Computed values

[OFR2] Pt2Al3 (P-3m1), Zr substituting for Pt, 1 in 18: density of states within about 0.4 eV of the Fermi energy = 0.259 states/eV per atom
[HSE06] CuHoS2(100) surface (Pnma), 6.7-Å-thick slab (remark: not the ground state): calculated bandgap = 2.84 eV
[PBEsol] CSc4Si2 (Fmmm): calculated bandgap = 0.00 eV
[PBEsol] ZrNbFe2Co2 (Imm2): density of states within about 0.4 eV of the Fermi energy = 1.247 states/eV per atom, spin polarisation near the Fermi level = -12.58 %, largest local spin magnetic moment μ_spin = 1.360 Bohr magnetons, mixing enthalpy with respect to F-43m ZrNbCo4 and F-43m ZrNbFe4 = -2.414 meV/atom
[vdW-DF2] LiLa2MoO6 (P21/c), neutral O vacancy (site 3 of 3), 40-atom cell: net spin magnetic moment per cell = 6 Bohr magnetons, largest local spin magnetic moment μ_spin = 1.592 Bohr magnetons
[HISS] SSeZr (P2/m), nanosheet, 2-layer: m_e* = 0.41 m_e
[r2SCAN+rVV10] Mg3Ni2In2 (R-3m): density of states within about 0.2 eV of the Fermi energy = 0.316 states/eV per atom
[HISS] Ba2O6SrTa(010) surface (C2/m), 12.1-Å-thick slab: work function Φ = 6.34 eV
[PBEsol] BiCaPd6 (P4/mmm), Zr_Ca, 1 in every 4 substituted: ΔE_sub = -1.71 eV
[r2SCAN] CeGa6Ir2La (Amm2): mixing enthalpy with respect to I4mm CeIrGa3 and I4mm LaIrGa3 = 5.479 meV/atom
[r2SCAN] La2MgP2(100) surface (P4/mbm), 11.5-Å-thick slab: mean NN distance = 2.829 Å, film thickness (nucleus to nucleus) = 10.04 Å, smallest interatomic separation = 2.691 Å
[r2SCAN+SOC] D024 Pt3Ti (P63/mmc), W_Ti (site 1 of 2), 1 in every 8 substituted: density of states within about 0.4 eV of the Fermi energy = 0.555 states/eV per atom
[GAM] double perovskite Ca2FeO6Sb, neutral Fe_Ca, 40-atom supercell, referenced to the pure elements (remark: not the ground state; doubtful: it includes the strain energy of another functional's geometry): E_f = 4.37 eV
[HSE06] Pb2SnS2Se (P1), neutral Sn-on-Se antisite (next to 3 Pb and 3 Sn), 36-atom cell: average outward relaxation of the first-neighbor shell around the defect = -0.021 Å, maximum host-atom displacement = 0.424 Å
[PBEsol] BaBiLa(100) surface (I4/mmm), 9.9-Å-thick slab: work function Φ = 2.47 eV
[AM05] MoTaW6 (P4/mmm), Nb_Ta, 1 in every 4 substituted: density of states within about 0.4 eV of the Fermi energy = 0.425 states/eV per atom
[PBEsol] AlB6Fe6Ga2 (C2/m): total magnetic moment per atom = 0.49 μB per atom
[r2SCAN] Hf2N6Sc3Zr (C2/m), neutral V_N (site 2 of 2), 36-atom supercell: density of states within about 0.4 eV of the Fermi energy = 0.229 states/eV per atom
[AM05] Al4CN2O (I-42m), neutral V_O, 40-atom supercell: calculated largest gap near E_F = 1.784 eV, calculated HOMO-LUMO energy gap ΔE_HL = 1.784 eV
[r2SCAN] Ag2Au5Pd2(001) surface (C2/m), 8.1-Å-thick slab: γ_surf = 1.19 J/m2
[vdW-DF] Co3Rh (P63/mmc), neutral C_i, 24-atom supercell: density of states within about 0.4 eV of the Fermi energy = 1.133 states/eV per atom, spin polarisation near the Fermi level = -25.88 %, largest local spin magnetic moment μ_spin = 1.684 Bohr magnetons
[r2SCAN] GaN2Sc(10-10) surface (R-3m), 4.5-Å-thick slab: γ_surf = 2.39 J/m2
[rev-vdW-DF2] Ga2In2SSe3 (Pm): mean atomic volume = 26.5 Å^3/atom
[rev-vdW-DF2] Al2BaS4(100) surface (P4/nbm), 3.8-Å-thick slab: E_vac − E_CBM = 3.23 eV